## Al1 As1 Rh4 Zr2 (#166), at the lattice parameters of Zr2Rh4AlSb
HSE results
remark: doubtful: the step to a band edge, which was taken from another method's bands, may not hold here
computed E_g: 0.00 eV